* hydrogen–argon neutral-atom pair in isolation, lowest electronic state found, classical scattering by the repulsive part of the potential, by centre-of-mass energy: scalar-relativistic r²SCAN (remark: not checked against measurements) momentum-transfer cross section (at 100 eV) 0.796 Å², momentum-transfer cross section (at 300 eV) 0.326 Å², momentum-transfer cross section (at 1000 eV) 0.0904 Å², momentum-transfer cross section (at 3000 eV) 0.0234 Å²
* bare W(110), (cyclopentadienyl)tris(dimethylamido)hafnium adsorbed on a full inhibitor layer of diethyl sulfide (bound by Et2S → C2H5S* + C2H5*; 2.7 per nm²), less one molecule per cell,, 1.48 nm² cell: r²SCAN+rVV10 (remark: the inhibitors move aside, over an unknown barrier) shortest distance from the molecule's C to the surface's W 2.15 Å, height of the precursor's Hf above the undisturbed layer's top heavy atom 0.1 Å, net Bader charge of the adsorbed molecule -1.04 e
* bilayer PtSe2 in antiparallel alignment as it slides from the AbC AcB to the AbC BaC configuration, sites lettered from the bottom, anions in capitals: DFT (LDA) (remark: not checked against measurements) lattice constant (fixed at the lone layer's) 3.679 Å, change in the electrostatic potential step (vacuum above minus below) -219.3 mV, switchable 2D polarization (half the magnitude of the change in the vertical dipole per area) 0.971 pC/m, sliding barrier 36.81 meV per unit cell, sliding barrier per area 3.141 meV/Å², peak interlayer shear stress 756 MPa
* Si(100)-(2×1), with one NH2 and one H on each dimer, and every NH2 on the same side of the row, etch step (*Si)2(*SiH)Si(NH2) + HF(g) + H2O(g) → (*Si)2(*SiH)SiF + H2O(g) + NH3(g) (HF replacing NH2, with H2O as the proton's relay), 1.18 nm² cell: HSE06-D3(BJ)//r²SCAN+rVV10 (remark: r2SCAN+rVV10 missed its lab check on barriers) activation barrier (from the adsorbed state) 0.61 eV, transition-state energy (relative to the separated reactants) -0.72 eV, reverse barrier (from the adsorbed products) 0.74 eV, overall barrier (largest rise from any state to a later one, desorption included) 0.72 eV
* HfO2(-111) (monoclinic, clean surface), surface O atom (bonded to 2 Hf, and to Hf of the adsorbate; 0.1 Å above the adsorbate-free surface's top heavy atom) beside intact adsorbed Hf(NEtMe)4, coverage 0.76 per nm²: r²SCAN ΔSCF on r²SCAN+rVV10 geometries (remark: its lab check passed, but had no case like this) core-level O 1s binding energy (from the vacuum level of the adsorbate-free surface, calibrated to one measured line) 534.82 eV, core-level O 1s binding-energy shift (relative to the substrate's own line) -0.66 eV, initial-state part of the O 1s shift (relative to the substrate's own line) -0.66 eV, final-state (screening) part of the O 1s shift (relative to the substrate's own line) 0.00 eV
* perovskite cell of 4 SrTiO3 units with 3 of its strontium atoms replaced by barium, lowest arrangement found, (001) film clamped to the lattice of SrRuO3, space group P4mm, pseudocubic axes a ≤ b: DFT (PBEsol) (remark: the same calculation in PBEsol on the r2SCAN+rVV10 structure missed its lab check; for one orientation of the dopants) optical permittivity along a 6.33, optical permittivity along b 6.33, optical permittivity along c 5.56
* Al2O3 (amorphous, 7.2 surface F per nm²), surface Al atom (bonded to 3 O and F, and to Cl of the adsorbate; 3.0 Å below the adsorbate-free surface's top heavy atom) beside reacted HfCl4 (split into Cl3Hf (on F and O) and Cl (on Al)), coverage 0.90 per nm²: r²SCAN on r²SCAN+rVV10 geometries (remark: one small patch, and a learned potential made the glass; the surface is metastable, as it has a lower form; other products may be lower) Bader charge of Al (ground state) 2.49 e, Bader charge of Al (with the core hole, counting its charge) 2.90 e
* CH4 adsorbed on Ir(111): detailed balance with unit sticking on rev-vdW-DF2 (remark: this method missed its lab check on binding energies) log10 of the desorption rate constant in s⁻¹ (200 °C) 11.4, log10 of the desorption rate constant in s⁻¹ (300 °C) 11.5, log10 of the desorption rate constant in s⁻¹ (400 °C) 11.5